formula  symmetry  case  theory  remark  result
MoS2/Ga2S3 heterobilayer with polar α-In2Se3-type Ga2S3  -  2×2 on √3×√3 cells, rotated by 30°, the polar layer strained to fit, as the polar layer's dipole switches from away from MoS2 to toward it  rev-vdW-DF2  not checked against measurements  change in energy 0.74 meV/Å²; change in the electrostatic potential step (vacuum above minus below) 2.677 V; change in the mean electrostatic potential at MoS2's atoms relative to the polar layer's 1.300 V
Cu2O(100) with 5.6 bridging OH per nm² (a model of copper's native oxide)  -  reaction O-H* + MoCl5 → O-MoCl4* + HCl at a full inhibitor layer of bis(dimethylamino)dimethylsilane (bound by SiMe2(NMe2)2 + H* → SiC4H12N* + C2H7N; 1.4 per nm²), less one molecule per cell,, 1.43 nm² cell, gas at 10 Pa  transition-state theory on optB88-vdW//r2SCAN+rVV10  not checked against measurements; with estimated vibrations  Arrhenius activation energy of the reaction from the adsorbed state (400 °C) 0.53 eV; log10 of the rate constant of the reaction from the adsorbed state in s⁻¹ (400 °C) 9.2; log10 of the reverse rate constant in s⁻¹ (400 °C) 9.7; log10 of the reaction probability per collision (400 °C) 0.0
polar orthorhombic (Pca2_1) ZrO2, Gd on 6.25% of cation sites, Si on 3.12% of cation sites, compensating O vacancies on 1.56% of O sites  -  unstressed, one Zr29Gd2SiO63 special quasi-random structure, single-domain, long axis labelled 1, positive 3 along the polarization relative to the fluorite parent phase  r2SCAN  not checked against measurements; functionals disagree widely  piezoelectric constant e33 -0.52 C/m²
a-Si3N4 with 4.3 NH2/nm² and 4.3 NH/nm²  -  reaction [C6H5S]* + Mo(CO)6 → [C6H5S]Mo(CO)5* + CO at a full inhibitor layer of benzenethiol (bound by PhSH + NH2* → C6H5S* + NH3; 3.4 per nm²), less one molecule per cell,, surface cell area 1.16 nm², p = 10 Pa  transition-state theory on HSE06-D3(BJ)//r2SCAN+rVV10  not checked against measurements; from a constrained structure, not a true saddle; its edge-sharing tetrahedra may be unusually reactive; one patch of a glass that a learned potential made; the slab has a lower form; with estimated vibrations  log10 of the rate constant of the reaction from the adsorbed state in s⁻¹ (250 °C) -10.6
S at the coincidence interface of Mo(110) with bcc Ta(110)  -  substituting on the most open Mo site, one solute atom per 0.63 nm², matched at 9:8 surface cells, rotated by 19.5°, Ta strained by 1.1% and 1.1%  r2SCAN  not checked against measurements; an idealized interface, with no sites tried inside the Ta; an atom of the conductor has entered the other material  segregation energy from a substitutional site in bulk Mo (negative if bound) -2.40 eV
amorphous 1:1:4 indium-gallium-zinc oxide  -  Zn atom (neighbours O at 1.98, 2.08, 2.09 and 2.16 Å; nearest metal Zn at 2.75 Å; 1.79 Å from the defect) at an O vacancy (charge +1; the missing O was bonded to 2 Ga and 1 Zn; nearest metals Ga at 1.6 Å, Zn at 1.8 Å, Ga at 2.0 Å, Ga at 3.3 Å and Ga at 3.4 Å)  LAK on r2SCAN geometries  not checked against measurements; a learned potential made the glass; it may ionize in a larger cell; the isotropic part lacks core polarization; this form is never the stable one in HSE06  isotropic ⁶⁷Zn hyperfine coupling 82.0 MHz; principal ⁶⁷Zn hyperfine value (smallest in size) 74.0 MHz; principal ⁶⁷Zn hyperfine value (middle in size) 79.0 MHz; principal ⁶⁷Zn hyperfine value (largest in size) 91.0 MHz
SiHMe3 adsorbed on bare C54-TiSi2(001)  -  molecularly adsorbed at 0.64 per nm²  optB88-vdW  not checked against measurements; the thin slab distorts; the surface is metastable, as it has a lower form; at best metastable, as a reacted form is lower in r2SCAN+rVV10  adsorption energy (negative if bound) -0.95 eV
zinc-blende InP  F-43m  S on P's site, charge +1, no free-carrier scattering, 1e20 defects/cm³  HSE06 (partly with r2SCAN force constants) + T-matrix and Boltzmann transport  the same calculation in r2SCAN missed its lab check on dopants that give free carriers; the defect's scattering is probably a little low  mean phonon-defect scattering rate from the force-constant change alone (0.5 THz) 0.0027 ns⁻¹; mean phonon-defect scattering rate from the force-constant change alone (1 THz) 0.090 ns⁻¹; mean phonon-defect scattering rate from the force-constant change alone (1.5 THz) 2.0 ns⁻¹; mean phonon-defect scattering rate from the force-constant change alone (2 THz) 12 ns⁻¹; mean phonon-defect scattering rate from the force-constant change alone (3 THz) 4.0 ns⁻¹
amorphous In-Ga-Zn oxide (In:Ga:Zn = 1:2:1)  -  O atom (bonded to 2 In, 1 Ga and 1 Zn; 3.85 Å from the defect) at interstitial H (charge -1; as a hydroxyl; nearest metals Ga at 2.4 Å, In at 2.5 Å, Ga at 2.8 Å, Ga at 2.9 Å and In at 3.0 Å)  r2SCAN  such values missed their lab check; a learned potential made the glass; it may ionize in a larger cell; metals trap two of the electrons, and in HSE06 such forms are almost never as stable as charge +1; includes a lasting rearrangement of the glass  quadrupole coupling C_Q of ¹⁷O -1.94 MHz; field-gradient asymmetry η 0.58
amorphous Ga-Zn mixed oxide with a molar Ga-to-Zn ratio of 5:1  -  Ga atom (neighbours O at 1.84, 1.88 and 1.89 Å; H at 1.86 Å; nearest metal Ga at 2.67 Å; 1.53 Å from the defect) at an O vacancy holding one H (charge 0; as H on metal; the missing O was bonded to 3 Ga; nearest metals Ga at 1.5 Å, Ga at 1.8 Å, Ga at 2.1 Å, Ga at 3.2 Å and Ga at 3.7 Å)  LAK on r2SCAN geometries  a learned potential made the glass; this form is never the stable one in HSE06  net s spin on the atom (in its PAW sphere) 0.034 electrons; net p spin on the atom (in its PAW sphere) 0.046 electrons; net d spin on the atom (in its PAW sphere) 0.018 electrons
bare W(110) surface  -  tetraisopropoxohafnium adsorbed on a full inhibitor layer of butanethiol (bound by BuSH → C4H9* + S* + ½ H2; 2.7 per nm²), slab cell with a surface area of 1.48 nm²  r2SCAN+rVV10  -  shortest distance from the molecule's O to an inhibitor's H 2.38 Å; height of the precursor's Hf above the undisturbed layer's top heavy atom 2.1 Å; net Bader charge of the adsorbed molecule 0.00 e
rutile TiO2 with 2 Ti replaced by Al and 1 oxygen vacancy in a supercell of 8 formula units  -  (100) epilayer, +1% biaxial strain, most stable atomic arrangement identified, sp. gr. P1, crystallographic axes of ideal rutile  r2SCAN+rVV10  not checked against measurements  lattice constant a 4.482 Å; lattice constant b 4.580 Å; lattice constant c 2.984 Å; volume per formula unit 30.60 Å³; largest deviation of a cell angle from 90° 1.8 degrees
CsCl-type HfOs  -  r2SCAN lattice parameters and atomic positions  r2SCAN  -  mean Fermi velocity 9.09 ×10⁵ m/s
ZrO2(-111) (monoclinic, hydroxylated, bridging OH at 4.5 nm⁻²)  -  C atom (in CH3O3S; bonded to 3 H and S) of the adsorbed product of the step OH* + MeSO3H → O3SMe* + H2O, surface coverage 0.75 nm⁻²  HSE06 ΔSCF on r2SCAN+rVV10 geometries  its lab check passed, but had no case like this; the product may have lower forms  core-level C 1s binding energy (from the vacuum level of the adsorbate-free surface, calibrated to one measured line) 291.17 eV
Al2O3(0001) (α phase, clean surface)  -  C atom (in C4H12NSi; bonded to 3 H and Si; one of 2 alike) of reacted SiMe2(NMe2)2 (split into C4H12NSi (on Al and O) and C2H6N (on Al)), surface coverage 0.73 nm⁻²  r2SCAN on r2SCAN+rVV10 geometries  other products may be lower  Bader charge of C (ground state) -0.73 e; Bader charge of C (with the core hole, counting its charge) -1.42 e; adsorbate's gain of Bader electrons with the core hole (which overstates the charge transfer) 0.11; range of the initial-state C 1s shifts over the like atoms (highest less lowest) 0.20 eV
rock salt AlN with Ca on 33.3% of the cation sites and V on 16.7% of the cation sites  -  stress-free, one quasi-random Al24Ca16V8N48 cell  r2SCAN+rVV10  this method missed its lab check  energy relative to the wurtzite phase 103.4 meV per formula unit